Simulation summary

compound; case; theory; remark; result
Rh(acetylacetonate)(CO) adsorbate on the Rh(211) slab; acac: acetylacetonate; rev-vdW-DF2; -; "shortest Rh-Rh bond length at the adsorbate/surface interface 2.62 Å; d_min(C–Rh), adsorbate C to surface Rh 2.00 Å; d_min(O–Rh), adsorbate O to surface Rh 2.00 Å; longest C-C bond length in the adsorbate 1.51 Å; maximum C–O bond distance in the adsorbate 1.32 Å; r(Rh–O) within the adsorbate 2.14 Å"
RhF₃ adsorbed on the Al/Rh-terminated RhAl(110) surface; -; rev-vdW-DF2; some starts fell apart, so it may be short-lived; "shortest Rh-Rh bond length at the adsorbate/surface interface 2.59 Å; d_min(Rh–Al), adsorbate Rh to surface Al 2.81 Å; d_min(F–Al), adsorbate F to surface Al 1.79 Å; maximum Rh–F bond distance in the adsorbate 2.05 Å"